ωB97X-D3(BJ) predicts that gaseous EtSH (name: ethanethiol) has a q_Hirshfeld(CH₃ group) of 0.01 e, a q_Hirshfeld(CH₂ group) of 0.01 e and a q_Hirshfeld(SH group) of -0.02 e.
PBEsol on rescaled r²SCAN geometries gives a freestanding (110) thin film (t = 1.78 nm) of Mo (molybdenum) (No. 229) (8 monolayers) a g(EF), electronic density of states per atom at the Fermi level of 0.708 states/(eV atom).
DFT-PBEsol predicts that an Al adatom on the (100) surface of fcc Al (ideal unreconstructed surface, larger cell, N_sites = 175) (remark: not checked against measurements) has a formation energy E_f, bulk reference of 0.59 eV.
RPBE//r²SCAN+rVV10 gives the reaction N2H4 → NHNH2* + H* (dissociative adsorption) on adsorbate-free Rh(111) (A = 0.99 nm² per surface cell) (remark: r2SCAN+rVV10 missed its lab check on barriers; its electronic state is in doubt; r2SCAN+rVV10's magnetism here may be an artefact) an activation barrier from the adsorbed state of 0.88 eV, a ΔE‡ measured from the infinitely separated reactants of 0.31 eV and a reverse barrier height Eb,rev of 0.79 eV.
r²SCAN+rVV10 gives one CH4 molecule in hydrogenated amorphous SiCN with 21 atomic percent hydrogen (simulated as Si₄₆N₃₂C₂₆H₂₈) (one cell's bottleneck, ring atoms: 7 Si + 2 C + 5 N, center to nearest atom of undisturbed glass: 0.42 Å, shortest contact: H–Si 1.86 Å) (remark: the glass is a bond-switching model; bonds of the glass change; for the intact gas, which may also react with the glass) a hop length d over the migration barrier of 4.1 Å, a maximum host-atom displacement between the endpoints of the migration step of 1.7 Å, an energy barrier for that single jump from its higher-energy side at coarser settings of 0.60 eV and a diffusion barrier of that individual hop from its more stable site, with coarser settings of 3.53 eV.
ωB97M-V/C-PCM//B3LYP-D4 with no outer waters and a literature proton hydration energy predicts that the aqueous half-reaction [SnF(H2O)5]³⁺ + 2 e⁻ ⇌ [SnF(H2O)3]⁺ + 2 H2O (remark: the same calculation in ωB97M-V/SMD missed its lab check) has an E° vs SHE of 1.69 V.
HSE06-D3(BJ)//r²SCAN+rVV10 gives the reaction Br* + H* → HBr(g) (recombinative desorption) at two top atoms that surface each other across a trough (Si-Br and Si-H) on otherwise H-covered Si(110) (1.25 nm² cell) (remark: r2SCAN+rVV10 missed its lab check on barriers; no saddle was found) an activation energy Ea of 3.24 eV.
r²SCAN+rVV10 predicts that Sn(NMe2)4 adsorbed on 4H-SiC(0001), with one H on each top Si atom (coverage 1.02 × 10¹⁴ cm⁻², molecular state) has a closest-contact distance between adsorbate C and surface H atoms not bonded to each other of 2.69 Å and a largest change in d(Sn–N) from the free to the adsorbed molecule of 0.011 Å.
rev-vdW-DF2 predicts that the conversion of adsorbed CH₂C(CH)CH₂ and adsorbed oxygen into adsorbed CH₂C(C)CH₂ and adsorbed OH on Ru(0001) (remark: this method missed its lab check) has an activation energy Ea (reference: reactants adsorbed separately) of 1.47 eV.
DFT-r2SCAN gives one carbon atom introduced into the amorphous TiSi structure (in one cell, at the highest saddle of the easiest endless path, with nearby atoms Si 1.87, Si 1.93, Ti 2.01, Ti 2.05, Ti 2.39 Å away, without zero-point energy) (remark: not checked against measurements; for H in metallic glasses such barriers are mostly above the measured ones; a learned potential made the glass) an activation energy of permeation (per atom, from diamond) of 1.40 eV and a diffusion activation energy of 2.32 eV.
rev-vdW-DF2 predicts that AlH2(EtCp) adsorbed on Al-terminated RuAl(100) (remark: this method missed its lab check) has an adsorption energy ΔE_ads (exothermic negative) of -2.63 eV and a formation energy relative to Al(s), CH₄(g) and H₂(g) of 5.09 eV.
r²SCAN-D4//ωB97X-D3(BJ) gives the gas-phase ion-pair formation e⁻ + Ru(C6H6)(C4H6) → Ru(C6H6)⁻ + 1,3-C4H6⁺ + e⁻ (ligand: butadiene) (remark: not checked against measurements) a thermochemical reaction threshold ΔE(0 K) of 11.61 eV.